First-principles data

MACE-MPA-0 (machine-learned potential) run on Zn4PdHf in #191 (remark: without LO-TO splitting) finished: ω_max(Γ) = 214 cm-1
GFN1-xTB (tight binding) run on zirconium trisulfide in #11, -1.5% uniaxial strain along [010] (remark: doubtful: it relaxed to a cell whose proportions differ from the given one's by over 8%) finished: wavenumber of the lowest-lying optical phonon at the Brillouin zone centre (negative if imaginary) = 78.44 cm-1
TPSS run on Ti2CAs in #166 finished: volume per atom = 13.4 A^3/atom
PBEsol+DMFT run on Ni5AuSn6 in R-3, -1.5% biaxial strain in the (0001) plane finished: largest persistent d-electron local moment in the paramagnet = 0.074 Bohr magnetons, largest instantaneous d-shell moment m_inst = 0.969 Bohr magnetons, mass enhancement m*/m = 1.207
DFT-r2SCAN run on Zn5S3SeTe in R3m finished: heat of formation = -0.83 eV/atom
r2SCAN-L run on LaHfNbO6 in P-31c, -1% biaxial strain in the (0001) plane finished: strain energy per atom = 2.848 meV per atom, average of the two in-plane principal stresses (tension taken as positive) = -2.963 GPa
DFT-PBEsol run on CdAuCs2I in #129, at 8 GPa finished: density = 7.871 g/cm3, mean nearest-neighbour distance = 3.154 Å, shortest Au–X distance (X in the first shell) = 2.768 Å, maximum distance from Au to its first-shell neighbors = 2.768 Å, change in cell volume = -33.98 %
DFT-PBEsol run on ThRb2Cl4IBr in #8 finished: volume per atom = 35.2 A^3/atom